Relaxed structures from a DFT study of C at the coincidence interface of Ir(111) with N-terminated WC-type TaN(0001)

They can include metastable forms and reference structures, such as a clean host or a free molecule. Learned potentials proposed many of the starting structures, and made any amorphous part.

A slab (CIr93N52Ta39), relaxed in r2SCAN with the first 42 atoms held:
185
Lattice="10.8748 0 0 -5.4374 9.4178 0 0 0 33.91" pbc="T T F"
Ta 2.518 2.429 13.333
Ta 5.437 3.144 13.303
Ta 8.373 3.817 13.319
Ta 0.431 4.548 13.342
Ta 3.359 5.335 13.327
Ta 6.307 6.026 13.291
Ta -1.634 6.714 13.327
Ta -3.7 8.926 13.334
Ta 4.614 0.254 13.359
Ta 7.546 0.942 13.377
Ta -0.363 1.655 13.379
Ta 1.271 7.481 13.382
Ta 4.24 8.224 13.37
N 5.052 4.891 14.431
N -2.933 5.482 14.431
N 1.413 1.151 14.546
N 4.171 2.059 14.496
N 7.041 2.669 14.458
N -0.926 3.288 14.507
N 2.119 4.188 14.505
N -0.013 6.172 14.508
N 3.01 7.044 14.493
N 6.004 7.678 14.458
N -2.02 8.349 14.47
N 9.274 0.473 14.604
N 0.789 9.212 14.569
Ir 5.238 0.463 16.293
Ir -0.283 5.341 16.341
Ir 3.671 7.456 16.347
Ir 2.227 0.54 16.417
Ir 7.886 0.484 16.431
Ir 10.448 0.524 16.398
Ir 3.841 2.701 16.404
Ir 6.597 2.845 16.402
Ir -1.568 2.986 16.433
Ir 2.414 5.045 16.368
Ir 5.122 5.132 16.416
Ir -3.023 5.276 16.419
Ir 6.372 7.576 16.43
Ir -1.763 7.695 16.357
Ir 1.035 7.58 16.478
Ir 1.052 2.857 16.555
N 9.226 0.483 6.527
N 1.279 1.205 6.517
N 4.205 1.928 6.51
N 7.135 2.653 6.512
N -0.811 3.378 6.517
N 2.118 4.103 6.511
N 5.044 4.825 6.499
N -2.903 5.549 6.502
N 0.025 6.276 6.518
N 2.954 7.001 6.521
N 5.879 7.722 6.51
N -2.07 8.447 6.513
N 0.858 9.174 6.527
Ta 4.619 0.231 7.511
Ta 7.551 0.958 7.52
Ta -0.394 1.684 7.52
Ta 2.531 2.405 7.506
Ta 5.458 3.126 7.494
Ta 8.393 3.853 7.498
Ta 0.45 4.579 7.508
Ta 3.373 5.303 7.5
Ta 6.297 6.027 7.487
Ta -1.647 6.752 7.499
Ta 1.284 7.479 7.519
Ta 4.206 8.208 7.517
Ta -3.747 8.929 7.505
N 9.227 0.471 9.108
N 1.277 1.196 9.098
N 4.204 1.915 9.089
N 7.136 2.632 9.09
N -0.809 3.36 9.096
N 2.111 4.094 9.09
N 5.038 4.82 9.076
N -2.897 5.538 9.078
N 0.032 6.268 9.096
N 2.949 7.003 9.1
N 5.878 7.726 9.088
N -2.06 8.442 9.091
N 0.866 9.162 9.107
Ta 5.459 3.126 10.446
Ta 6.299 6.028 10.439
Ta 4.627 0.231 10.468
Ta 7.555 0.95 10.481
Ta -0.391 1.675 10.481
Ta 2.531 2.406 10.462
Ta 8.392 3.844 10.452
Ta 0.442 4.574 10.464
Ta 3.365 5.307 10.454
Ta -1.644 6.749 10.454
Ta 1.28 7.476 10.481
Ta 4.209 8.203 10.474
Ta -3.735 8.926 10.46
N 5.034 4.828 11.832
N -2.899 5.535 11.834
N 9.237 0.465 11.908
N 1.288 1.196 11.873
N 4.203 1.928 11.863
N 7.131 2.625 11.857
N -0.815 3.352 11.87
N 2.103 4.104 11.861
N 0.027 6.265 11.88
N 2.942 7.003 11.88
N 5.889 7.721 11.854
N -2.051 8.447 11.861
N 0.861 9.167 11.909
Ir 2.423 2.052 18.637
Ir 5.156 2.052 18.585
Ir 7.866 2.094 18.606
Ir 1.045 4.44 18.623
Ir 3.784 4.391 18.594
Ir 6.496 4.432 18.583
Ir -1.67 4.474 18.611
Ir 2.398 6.743 18.59
Ir -3.049 6.803 18.59
Ir -0.339 6.805 18.602
Ir 5.1 6.754 18.593
Ir -4.439 9.127 18.624
Ir -1.694 9.149 18.571
Ir 1.052 9.142 18.602
Ir 3.756 9.118 18.612
Ir -0.324 2.085 18.654
Ir 1.047 1.29 20.844
Ir 3.77 1.276 20.809
Ir 6.479 1.278 20.812
Ir 9.192 1.284 20.831
Ir 2.411 3.632 20.814
Ir 5.127 3.634 20.812
Ir 7.841 3.638 20.815
Ir -0.308 3.652 20.839
Ir -1.672 5.998 20.836
Ir 1.045 5.992 20.825
Ir 3.752 5.986 20.808
Ir 6.476 5.996 20.815
Ir -3.031 8.35 20.825
Ir 2.394 8.345 20.808
Ir 5.103 8.348 20.828
Ir -0.315 8.351 20.834
Ir 5.129 0.489 23.04
Ir 7.838 0.494 23.043
Ir 3.765 2.859 23.045
Ir 6.477 2.857 23.039
Ir 2.388 5.217 23.047
Ir 5.116 5.211 23.032
Ir 7.831 5.217 23.036
Ir 3.755 7.562 23.032
Ir 6.483 7.566 23.042
Ir 2.412 0.508 23.057
Ir 10.558 0.497 23.072
Ir 1.053 2.855 23.073
Ir 9.193 2.855 23.058
Ir -0.322 5.205 23.063
Ir -1.683 7.572 23.058
Ir 1.037 7.559 23.066
Ir -0.297 2.083 25.246
Ir 7.816 2.068 25.242
Ir -1.679 4.436 25.233
Ir 3.772 4.449 25.238
Ir 6.436 4.416 25.248
Ir -3.019 6.796 25.236
Ir 5.109 6.785 25.216
Ir 3.755 9.134 25.224
Ir -4.378 9.168 25.248
Ir 2.43 2.086 25.251
Ir 5.123 2.062 25.252
Ir 1.027 4.448 25.291
Ir -0.321 6.771 25.301
Ir 2.343 6.757 25.299
Ir -1.636 9.104 25.285
Ir 1.014 9.076 25.284
Ir 3.937 1.153 27.41
Ir 6.456 1.239 27.383
Ir 9.144 1.277 27.409
Ir 7.685 3.607 27.382
Ir -1.844 5.902 27.387
Ir 3.813 5.972 27.375
Ir 6.448 6.039 27.375
Ir -3.072 8.336 27.392
Ir 2.528 8.383 27.382
Ir 5.146 8.377 27.412
Ir 1.113 1.282 27.495
Ir 2.947 3.538 27.509
Ir -0.536 3.636 27.466
C 1.202 3.256 28.042

A slab (CIr93N52Ta39), relaxed in r2SCAN with the first 42 atoms held:
185
Lattice="10.8748 0 0 -5.4374 9.4178 0 0 0 33.91" pbc="T T F"
Ta 2.518 2.429 13.333
Ta 5.437 3.144 13.303
Ta 8.373 3.817 13.319
Ta 0.431 4.548 13.342
Ta 3.359 5.335 13.327
Ta 6.307 6.026 13.291
Ta -1.634 6.714 13.327
Ta -3.7 8.926 13.334
Ta 4.614 0.254 13.359
Ta 7.546 0.942 13.377
Ta -0.363 1.655 13.379
Ta 1.271 7.481 13.382
Ta 4.24 8.224 13.37
N 5.052 4.891 14.431
N -2.933 5.482 14.431
N 1.413 1.151 14.546
N 4.171 2.059 14.496
N 7.041 2.669 14.458
N -0.926 3.288 14.507
N 2.119 4.188 14.505
N -0.013 6.172 14.508
N 3.01 7.044 14.493
N 6.004 7.678 14.458
N -2.02 8.349 14.47
N 9.274 0.473 14.604
N 0.789 9.212 14.569
Ir 5.238 0.463 16.293
Ir -0.283 5.341 16.341
Ir 3.671 7.456 16.347
Ir 2.227 0.54 16.417
Ir 7.886 0.484 16.431
Ir 10.448 0.524 16.398
Ir 3.841 2.701 16.404
Ir 6.597 2.845 16.402
Ir -1.568 2.986 16.433
Ir 2.414 5.045 16.368
Ir 5.122 5.132 16.416
Ir -3.023 5.276 16.419
Ir 6.372 7.576 16.43
Ir -1.763 7.695 16.357
Ir 1.035 7.58 16.478
Ir 1.052 2.857 16.555
N 9.226 0.483 6.527
N 1.279 1.205 6.517
N 4.205 1.928 6.51
N 7.135 2.653 6.512
N -0.811 3.378 6.517
N 2.118 4.103 6.511
N 5.044 4.825 6.499
N -2.903 5.549 6.502
N 0.025 6.276 6.518
N 2.954 7.001 6.521
N 5.879 7.722 6.51
N -2.07 8.447 6.513
N 0.858 9.174 6.527
Ta 4.619 0.231 7.511
Ta 7.551 0.958 7.52
Ta -0.394 1.684 7.52
Ta 2.531 2.405 7.506
Ta 5.458 3.126 7.494
Ta 8.393 3.853 7.498
Ta 0.45 4.579 7.508
Ta 3.373 5.303 7.5
Ta 6.297 6.027 7.487
Ta -1.647 6.752 7.499
Ta 1.284 7.479 7.519
Ta 4.206 8.208 7.516
Ta -3.747 8.929 7.505
N 9.227 0.471 9.108
N 1.276 1.196 9.098
N 4.204 1.915 9.089
N 7.136 2.632 9.09
N -0.809 3.36 9.096
N 2.111 4.094 9.09
N 5.038 4.82 9.076
N -2.897 5.538 9.078
N 0.032 6.268 9.096
N 2.949 7.003 9.1
N 5.878 7.726 9.088
N -2.06 8.442 9.091
N 0.866 9.162 9.107
Ta 5.459 3.126 10.446
Ta 6.299 6.028 10.439
Ta 4.627 0.231 10.468
Ta 7.555 0.95 10.481
Ta -0.391 1.675 10.481
Ta 2.531 2.406 10.462
Ta 8.392 3.844 10.452
Ta 0.442 4.574 10.464
Ta 3.365 5.307 10.454
Ta -1.644 6.749 10.454
Ta 1.28 7.477 10.481
Ta 4.209 8.203 10.474
Ta -3.736 8.926 10.46
N 5.034 4.828 11.832
N -2.899 5.535 11.834
N 9.237 0.465 11.908
N 1.288 1.196 11.873
N 4.203 1.928 11.864
N 7.131 2.625 11.857
N -0.815 3.352 11.87
N 2.103 4.104 11.86
N 0.027 6.265 11.88
N 2.942 7.003 11.881
N 5.889 7.721 11.853
N -2.052 8.447 11.861
N 0.86 9.167 11.909
Ir 2.421 2.054 18.64
Ir 5.157 2.053 18.586
Ir 7.868 2.094 18.605
Ir 1.045 4.446 18.623
Ir 3.78 4.389 18.594
Ir 6.496 4.43 18.581
Ir -1.671 4.475 18.61
Ir 2.4 6.745 18.594
Ir -3.051 6.805 18.59
Ir -0.338 6.805 18.602
Ir 5.098 6.754 18.591
Ir -4.44 9.129 18.623
Ir -1.694 9.148 18.571
Ir 1.055 9.142 18.603
Ir 3.758 9.12 18.611
Ir -0.322 2.087 18.655
Ir 1.043 1.288 20.846
Ir 3.774 1.272 20.805
Ir 6.483 1.279 20.815
Ir 9.192 1.286 20.834
Ir 2.408 3.633 20.812
Ir 5.13 3.634 20.812
Ir 7.838 3.645 20.813
Ir -0.316 3.661 20.834
Ir -1.679 6.009 20.829
Ir 1.05 6.006 20.836
Ir 3.76 5.989 20.814
Ir 6.477 5.996 20.81
Ir -3.032 8.349 20.824
Ir 5.105 8.343 20.829
Ir -0.309 8.351 20.832
Ir 2.402 8.352 20.812
Ir 2.412 0.507 23.049
Ir 5.13 0.495 23.043
Ir 3.755 2.859 23.031
Ir 6.48 2.857 23.045
Ir 2.392 5.21 23.039
Ir 5.122 5.203 23.037
Ir 7.843 5.217 23.041
Ir 3.761 7.555 23.047
Ir 6.489 7.559 23.048
Ir 7.843 0.498 23.057
Ir 10.557 0.498 23.069
Ir 1.043 2.858 23.055
Ir 9.197 2.86 23.055
Ir -0.312 5.212 23.054
Ir -1.673 7.579 23.057
Ir 1.049 7.565 23.083
Ir 2.396 2.075 25.233
Ir 5.092 2.069 25.234
Ir 7.808 2.067 25.248
Ir -1.662 4.439 25.239
Ir 3.762 4.407 25.24
Ir -3.003 6.798 25.231
Ir 5.113 6.755 25.24
Ir -4.386 9.146 25.229
Ir 3.755 9.131 25.226
Ir -0.331 2.068 25.253
Ir 6.455 4.41 25.255
Ir 1.032 4.47 25.281
Ir -0.304 6.795 25.293
Ir 2.356 6.755 25.316
Ir -1.623 9.12 25.291
Ir 1.039 9.105 25.304
Ir 1.041 1.31 27.417
Ir 3.724 1.325 27.365
Ir -0.354 3.615 27.394
Ir 2.422 3.667 27.369
Ir 7.852 3.72 27.399
Ir 3.829 5.813 27.398
Ir -1.74 5.979 27.37
Ir 6.501 6.018 27.381
Ir 2.673 8.204 27.441
Ir 5.23 8.322 27.404
Ir -3.038 8.358 27.39
Ir 9.212 1.315 27.508
Ir 6.279 1.682 27.506
C 7.461 0.411 28.124

A slab (CIr93N52Ta39), relaxed in r2SCAN with the first 42 atoms held:
185
Lattice="10.8748 0 0 -5.4374 9.4178 0 0 0 33.91" pbc="T T F"
Ta 2.518 2.429 13.333
Ta 5.437 3.144 13.303
Ta 8.373 3.817 13.319
Ta 0.431 4.548 13.342
Ta 3.359 5.335 13.327
Ta 6.307 6.026 13.291
Ta -1.634 6.714 13.327
Ta -3.7 8.926 13.334
Ta 4.614 0.254 13.359
Ta 7.546 0.942 13.377
Ta -0.363 1.655 13.379
Ta 1.271 7.481 13.382
Ta 4.24 8.224 13.37
N 5.052 4.891 14.431
N -2.933 5.482 14.431
N 1.413 1.151 14.546
N 4.171 2.059 14.496
N 7.041 2.669 14.458
N -0.926 3.288 14.507
N 2.119 4.188 14.505
N -0.013 6.172 14.508
N 3.01 7.044 14.493
N 6.004 7.678 14.458
N -2.02 8.349 14.47
N 9.274 0.473 14.604
N 0.789 9.212 14.569
Ir 5.238 0.463 16.293
Ir -0.283 5.341 16.341
Ir 3.671 7.456 16.347
Ir 2.227 0.54 16.417
Ir 7.886 0.484 16.431
Ir 10.448 0.524 16.398
Ir 3.841 2.701 16.404
Ir 6.597 2.845 16.402
Ir -1.568 2.986 16.433
Ir 2.414 5.045 16.368
Ir 5.122 5.132 16.416
Ir -3.023 5.276 16.419
Ir 6.372 7.576 16.43
Ir -1.763 7.695 16.357
Ir 1.035 7.58 16.478
Ir 1.052 2.857 16.555
N 9.226 0.483 6.527
N 1.279 1.205 6.517
N 4.205 1.928 6.51
N 7.135 2.653 6.512
N -0.811 3.378 6.517
N 2.118 4.103 6.511
N 5.044 4.825 6.499
N -2.903 5.549 6.502
N 0.025 6.276 6.518
N 2.954 7.001 6.521
N 5.879 7.723 6.51
N -2.07 8.447 6.513
N 0.858 9.174 6.527
Ta 4.619 0.231 7.511
Ta 7.551 0.958 7.52
Ta -0.394 1.684 7.52
Ta 2.531 2.405 7.506
Ta 5.458 3.126 7.494
Ta 8.393 3.853 7.498
Ta 0.45 4.579 7.508
Ta 3.373 5.303 7.5
Ta 6.297 6.027 7.487
Ta -1.647 6.752 7.5
Ta 1.284 7.479 7.519
Ta 4.206 8.208 7.517
Ta -3.746 8.929 7.505
N 9.227 0.471 9.108
N 1.277 1.196 9.099
N 4.204 1.915 9.089
N 7.136 2.632 9.09
N -0.809 3.36 9.096
N 2.111 4.094 9.09
N 5.038 4.82 9.076
N -2.897 5.538 9.078
N 0.032 6.268 9.096
N 2.949 7.002 9.1
N 5.878 7.726 9.088
N -2.06 8.442 9.091
N 0.866 9.162 9.107
Ta 5.459 3.126 10.446
Ta 6.299 6.028 10.439
Ta 4.627 0.231 10.468
Ta 7.555 0.95 10.481
Ta -0.391 1.675 10.481
Ta 2.531 2.406 10.463
Ta 8.392 3.844 10.452
Ta 0.442 4.574 10.464
Ta 3.365 5.307 10.454
Ta -1.644 6.749 10.454
Ta 1.28 7.476 10.481
Ta 4.209 8.203 10.474
Ta -3.735 8.926 10.46
N 5.034 4.828 11.832
N -2.899 5.535 11.835
N 9.237 0.465 11.908
N 1.288 1.196 11.873
N 4.203 1.928 11.863
N 7.131 2.625 11.857
N -0.815 3.352 11.87
N 2.102 4.104 11.861
N 0.027 6.265 11.88
N 2.942 7.003 11.881
N 5.889 7.721 11.853
N -2.052 8.447 11.861
N 0.861 9.167 11.909
Ir 2.422 2.052 18.638
Ir 5.157 2.053 18.586
Ir 7.867 2.094 18.603
Ir 1.047 4.443 18.625
Ir 3.782 4.391 18.595
Ir 6.495 4.429 18.582
Ir -1.67 4.474 18.611
Ir 2.399 6.743 18.592
Ir -3.051 6.805 18.589
Ir -0.337 6.805 18.603
Ir 5.1 6.754 18.593
Ir -4.439 9.127 18.622
Ir -1.694 9.149 18.57
Ir 1.054 9.142 18.604
Ir 3.757 9.12 18.612
Ir -0.323 2.086 18.654
Ir 1.046 1.289 20.845
Ir 3.769 1.274 20.81
Ir 6.48 1.28 20.812
Ir 9.192 1.287 20.832
Ir 2.412 3.631 20.812
Ir 5.131 3.634 20.815
Ir 7.838 3.643 20.814
Ir -0.317 3.657 20.835
Ir -1.682 6.007 20.828
Ir 1.047 5.995 20.829
Ir 3.762 5.988 20.811
Ir 6.478 5.997 20.813
Ir -3.033 8.349 20.826
Ir 5.106 8.347 20.826
Ir -0.314 8.354 20.834
Ir 2.397 8.351 20.811
Ir 5.128 0.495 23.043
Ir 7.84 0.486 23.045
Ir 3.761 2.858 23.043
Ir 6.475 2.86 23.042
Ir 5.119 5.207 23.043
Ir 7.839 5.217 23.044
Ir 3.762 7.554 23.033
Ir 2.409 0.513 23.058
Ir 10.556 0.498 23.069
Ir 1.056 2.861 23.055
Ir 9.2 2.861 23.052
Ir -0.315 5.213 23.052
Ir 2.392 5.215 23.05
Ir -1.681 7.578 23.061
Ir 1.036 7.559 23.059
Ir 6.481 7.561 23.053
Ir -0.322 2.084 25.246
Ir 7.82 2.064 25.211
Ir -1.667 4.421 25.247
Ir -3.017 6.793 25.236
Ir 5.106 6.765 25.239
Ir 3.747 9.143 25.237
Ir -4.389 9.152 25.232
Ir 2.416 2.08 25.255
Ir 5.132 2.071 25.267
Ir 3.772 4.418 25.267
Ir 6.455 4.397 25.267
Ir 1.037 4.476 25.275
Ir -0.319 6.789 25.29
Ir 2.346 6.771 25.276
Ir -1.636 9.116 25.281
Ir 1.031 9.095 25.31
Ir 6.335 1.195 27.429
Ir 1.069 1.31 27.427
Ir 3.758 1.275 27.388
Ir -0.278 3.682 27.384
Ir 2.425 3.67 27.374
Ir 7.82 3.706 27.448
Ir 3.745 5.939 27.381
Ir -1.786 5.959 27.382
Ir 6.464 6.038 27.386
Ir 2.522 8.31 27.378
Ir 5.133 8.349 27.421
Ir -3.075 8.35 27.393
Ir 9.273 1.258 27.48
C 7.754 2.037 28.409

A slab (CIr93N52Ta39), relaxed in r2SCAN with the first 42 atoms held:
185
Lattice="10.8748 0 0 -5.4374 9.4178 0 0 0 33.91" pbc="T T F"
Ta 2.518 2.429 13.333
Ta 5.437 3.144 13.303
Ta 8.373 3.817 13.319
Ta 0.431 4.548 13.342
Ta 3.359 5.335 13.327
Ta 6.307 6.026 13.291
Ta -1.634 6.714 13.327
Ta -3.7 8.926 13.334
Ta 4.614 0.254 13.359
Ta 7.546 0.942 13.377
Ta -0.363 1.655 13.379
Ta 1.271 7.481 13.382
Ta 4.24 8.224 13.37
N 5.052 4.891 14.431
N -2.933 5.482 14.431
N 1.413 1.151 14.546
N 4.171 2.059 14.496
N 7.041 2.669 14.458
N -0.926 3.288 14.507
N 2.119 4.188 14.505
N -0.013 6.172 14.508
N 3.01 7.044 14.493
N 6.004 7.678 14.458
N -2.02 8.349 14.47
N 9.274 0.473 14.604
N 0.789 9.212 14.569
Ir 5.238 0.463 16.293
Ir -0.283 5.341 16.341
Ir 3.671 7.456 16.347
Ir 2.227 0.54 16.417
Ir 7.886 0.484 16.431
Ir 10.448 0.524 16.398
Ir 3.841 2.701 16.404
Ir 6.597 2.845 16.402
Ir -1.568 2.986 16.433
Ir 2.414 5.045 16.368
Ir 5.122 5.132 16.416
Ir -3.023 5.276 16.419
Ir 6.372 7.576 16.43
Ir -1.763 7.695 16.357
Ir 1.035 7.58 16.478
Ir 1.052 2.857 16.555
N 9.226 0.483 6.527
N 1.278 1.205 6.517
N 4.205 1.928 6.51
N 7.135 2.653 6.512
N -0.811 3.378 6.517
N 2.118 4.103 6.511
N 5.044 4.825 6.499
N -2.903 5.549 6.502
N 0.025 6.276 6.518
N 2.954 7.001 6.521
N 5.879 7.722 6.51
N -2.07 8.447 6.513
N 0.858 9.174 6.527
Ta 4.619 0.231 7.511
Ta 7.551 0.957 7.52
Ta -0.394 1.684 7.52
Ta 2.531 2.405 7.506
Ta 5.458 3.126 7.494
Ta 8.393 3.853 7.498
Ta 0.449 4.579 7.508
Ta 3.373 5.303 7.5
Ta 6.297 6.027 7.487
Ta -1.647 6.752 7.5
Ta 1.284 7.479 7.519
Ta 4.206 8.209 7.516
Ta -3.747 8.929 7.505
N 9.227 0.471 9.108
N 1.277 1.196 9.099
N 4.204 1.915 9.089
N 7.136 2.632 9.09
N -0.809 3.36 9.096
N 2.111 4.094 9.09
N 5.038 4.82 9.076
N -2.897 5.538 9.078
N 0.032 6.268 9.096
N 2.949 7.002 9.1
N 5.878 7.726 9.088
N -2.06 8.442 9.091
N 0.866 9.162 9.107
Ta 5.459 3.126 10.446
Ta 6.299 6.028 10.439
Ta 4.627 0.231 10.468
Ta 7.555 0.95 10.481
Ta -0.391 1.675 10.481
Ta 2.531 2.406 10.462
Ta 8.392 3.844 10.452
Ta 0.442 4.574 10.464
Ta 3.365 5.307 10.454
Ta -1.644 6.749 10.454
Ta 1.28 7.476 10.481
Ta 4.209 8.203 10.474
Ta -3.735 8.926 10.46
N 5.034 4.828 11.832
N -2.899 5.535 11.834
N 9.237 0.465 11.908
N 1.288 1.196 11.873
N 4.203 1.928 11.863
N 7.131 2.625 11.857
N -0.815 3.352 11.87
N 2.102 4.104 11.861
N 0.027 6.265 11.88
N 2.942 7.003 11.88
N 5.889 7.721 11.853
N -2.052 8.447 11.861
N 0.861 9.167 11.909
Ir 2.424 2.052 18.636
Ir 5.158 2.051 18.583
Ir 7.869 2.092 18.605
Ir 1.048 4.443 18.624
Ir 3.786 4.389 18.593
Ir 6.498 4.428 18.581
Ir -1.667 4.474 18.607
Ir 2.402 6.745 18.594
Ir -3.05 6.803 18.59
Ir -0.336 6.805 18.604
Ir 5.099 6.756 18.593
Ir -4.438 9.127 18.623
Ir -1.694 9.149 18.571
Ir 1.054 9.143 18.604
Ir 3.759 9.119 18.613
Ir -0.322 2.085 18.655
Ir 1.05 1.29 20.846
Ir 3.77 1.275 20.809
Ir 6.48 1.28 20.814
Ir 9.195 1.289 20.834
Ir 2.415 3.632 20.811
Ir 5.132 3.633 20.814
Ir 7.844 3.642 20.814
Ir -0.31 3.658 20.834
Ir -1.678 6.005 20.828
Ir 1.048 5.993 20.833
Ir 3.76 5.983 20.809
Ir 6.482 5.991 20.812
Ir -3.03 8.348 20.825
Ir 2.397 8.348 20.809
Ir 5.107 8.344 20.828
Ir -0.315 8.351 20.834
Ir 5.133 0.493 23.046
Ir 7.841 0.492 23.044
Ir 3.772 2.858 23.046
Ir 6.484 2.854 23.04
Ir 2.399 5.214 23.046
Ir 5.117 5.205 23.034
Ir 7.836 5.215 23.041
Ir 3.759 7.561 23.044
Ir 6.479 7.566 23.041
Ir 2.412 0.508 23.056
Ir 10.562 0.494 23.065
Ir 1.058 2.858 23.059
Ir 9.199 2.851 23.056
Ir -0.307 5.211 23.053
Ir -1.679 7.577 23.059
Ir 1.042 7.568 23.068
Ir 2.427 2.076 25.247
Ir -1.657 4.436 25.208
Ir -3.017 6.769 25.236
Ir 5.109 6.762 25.226
Ir -4.377 9.144 25.234
Ir 3.758 9.133 25.222
Ir -0.305 2.094 25.253
Ir 5.134 2.071 25.262
Ir 7.839 2.08 25.261
Ir 3.775 4.42 25.265
Ir 6.466 4.418 25.28
Ir 1.035 4.471 25.281
Ir -0.32 6.775 25.295
Ir 2.35 6.773 25.282
Ir -1.638 9.111 25.286
Ir 1.012 9.091 25.299
Ir 9.221 1.234 27.406
Ir 1.102 1.281 27.422
Ir 3.83 1.277 27.38
Ir 6.43 1.276 27.4
Ir 2.476 3.648 27.38
Ir 3.735 5.949 27.379
Ir -1.767 6.033 27.417
Ir 6.405 6.036 27.382
Ir -3.089 8.336 27.4
Ir 2.513 8.388 27.378
Ir 5.133 8.353 27.413
Ir -0.213 3.579 27.45
Ir 7.728 3.572 27.453
C -1.665 4.39 28.402

A slab (CIr93N52Ta39), relaxed in r2SCAN with the first 42 atoms held:
185
Lattice="10.8748 0 0 -5.4374 9.4178 0 0 0 33.91" pbc="T T F"
Ta 2.518 2.429 13.333
Ta 5.437 3.144 13.303
Ta 8.373 3.817 13.319
Ta 0.431 4.548 13.342
Ta 3.359 5.335 13.327
Ta 6.307 6.026 13.291
Ta -1.634 6.714 13.327
Ta -3.7 8.926 13.334
Ta 4.614 0.254 13.359
Ta 7.546 0.942 13.377
Ta -0.363 1.655 13.379
Ta 1.271 7.481 13.382
Ta 4.24 8.224 13.37
N 5.052 4.891 14.431
N -2.933 5.482 14.431
N 1.413 1.151 14.546
N 4.171 2.059 14.496
N 7.041 2.669 14.458
N -0.926 3.288 14.507
N 2.119 4.188 14.505
N -0.013 6.172 14.508
N 3.01 7.044 14.493
N 6.004 7.678 14.458
N -2.02 8.349 14.47
N 9.274 0.473 14.604
N 0.789 9.212 14.569
Ir 5.238 0.463 16.293
Ir -0.283 5.341 16.341
Ir 3.671 7.456 16.347
Ir 2.227 0.54 16.417
Ir 7.886 0.484 16.431
Ir 10.448 0.524 16.398
Ir 3.841 2.701 16.404
Ir 6.597 2.845 16.402
Ir -1.568 2.986 16.433
Ir 2.414 5.045 16.368
Ir 5.122 5.132 16.416
Ir -3.023 5.276 16.419
Ir 6.372 7.576 16.43
Ir -1.763 7.695 16.357
Ir 1.035 7.58 16.478
Ir 1.052 2.857 16.555
N 9.226 0.483 6.527
N 1.279 1.205 6.517
N 4.205 1.928 6.51
N 7.135 2.653 6.512
N -0.811 3.378 6.517
N 2.118 4.103 6.511
N 5.044 4.825 6.499
N -2.903 5.549 6.502
N 0.025 6.276 6.518
N 2.954 7.001 6.521
N 5.879 7.723 6.51
N -2.07 8.447 6.513
N 0.858 9.174 6.527
Ta 4.619 0.231 7.511
Ta 7.551 0.958 7.52
Ta -0.394 1.684 7.52
Ta 2.531 2.405 7.506
Ta 5.458 3.126 7.494
Ta 8.393 3.853 7.498
Ta 0.45 4.579 7.508
Ta 3.373 5.303 7.5
Ta 6.297 6.027 7.487
Ta -1.647 6.752 7.499
Ta 1.284 7.479 7.519
Ta 4.206 8.208 7.516
Ta -3.746 8.929 7.505
N 9.227 0.471 9.108
N 1.277 1.196 9.098
N 4.204 1.915 9.089
N 7.136 2.631 9.09
N -0.808 3.36 9.096
N 2.111 4.094 9.09
N 5.038 4.82 9.076
N -2.897 5.538 9.078
N 0.032 6.268 9.096
N 2.949 7.002 9.1
N 5.878 7.726 9.088
N -2.06 8.442 9.091
N 0.866 9.162 9.107
Ta 5.459 3.126 10.446
Ta 6.299 6.028 10.439
Ta 4.627 0.231 10.468
Ta 7.555 0.95 10.481
Ta -0.391 1.675 10.481
Ta 2.531 2.406 10.462
Ta 8.392 3.844 10.452
Ta 0.442 4.574 10.465
Ta 3.365 5.307 10.454
Ta -1.644 6.75 10.454
Ta 1.28 7.477 10.481
Ta 4.209 8.203 10.474
Ta -3.735 8.926 10.46
N 5.034 4.828 11.832
N -2.899 5.535 11.834
N 9.237 0.465 11.908
N 1.288 1.196 11.873
N 4.203 1.928 11.863
N 7.131 2.625 11.857
N -0.815 3.352 11.87
N 2.103 4.104 11.861
N 0.027 6.265 11.88
N 2.942 7.003 11.88
N 5.889 7.721 11.854
N -2.052 8.447 11.861
N 0.861 9.167 11.909
Ir 2.422 2.052 18.637
Ir 5.156 2.051 18.586
Ir 7.868 2.093 18.607
Ir 1.046 4.442 18.623
Ir 3.786 4.391 18.594
Ir 6.496 4.429 18.583
Ir -1.67 4.475 18.61
Ir 2.399 6.745 18.591
Ir -3.051 6.805 18.592
Ir -0.339 6.806 18.603
Ir 5.1 6.753 18.593
Ir -4.439 9.128 18.623
Ir -1.695 9.149 18.57
Ir 1.053 9.143 18.601
Ir 3.758 9.119 18.613
Ir -0.323 2.084 18.652
Ir 1.046 1.29 20.847
Ir 3.769 1.274 20.809
Ir 6.479 1.277 20.815
Ir 9.194 1.287 20.833
Ir 2.409 3.632 20.81
Ir 5.13 3.631 20.814
Ir 7.843 3.642 20.814
Ir -0.312 3.658 20.834
Ir -1.678 6.007 20.831
Ir 1.047 5.995 20.828
Ir 3.757 5.988 20.809
Ir 6.48 5.995 20.812
Ir 2.395 8.346 20.81
Ir 5.105 8.348 20.828
Ir -3.032 8.351 20.827
Ir -0.315 8.352 20.833
Ir 5.128 0.494 23.047
Ir 7.84 0.492 23.044
Ir 3.77 2.855 23.038
Ir 6.479 2.855 23.038
Ir 2.4 5.219 23.034
Ir 5.124 5.204 23.046
Ir 7.839 5.219 23.042
Ir 3.759 7.557 23.032
Ir 6.487 7.558 23.047
Ir 2.411 0.509 23.056
Ir 10.557 0.489 23.069
Ir 1.059 2.862 23.058
Ir 9.192 2.859 23.054
Ir -0.316 5.207 23.059
Ir -1.682 7.576 23.068
Ir 1.038 7.564 23.069
Ir -0.303 2.075 25.215
Ir -1.652 4.413 25.245
Ir -3.012 6.791 25.243
Ir 5.107 6.769 25.22
Ir 3.765 9.134 25.236
Ir -4.391 9.158 25.249
Ir 2.406 2.087 25.262
Ir 5.123 2.067 25.263
Ir 7.835 2.065 25.252
Ir 3.774 4.42 25.25
Ir 6.452 4.4 25.259
Ir 1.052 4.452 25.284
Ir -0.314 6.777 25.293
Ir 2.348 6.769 25.276
Ir -1.641 9.115 25.299
Ir 1.014 9.092 25.293
Ir 3.825 1.318 27.387
Ir 6.42 1.288 27.388
Ir 7.774 3.634 27.374
Ir 2.512 3.703 27.379
Ir -0.306 3.771 27.444
Ir -1.817 5.928 27.397
Ir 3.732 5.948 27.371
Ir 6.456 6.014 27.379
Ir -3.086 8.306 27.403
Ir 5.117 8.28 27.412
Ir 2.495 8.364 27.383
Ir 9.114 1.242 27.481
Ir 1.153 1.254 27.487
C -0.301 2.122 28.414
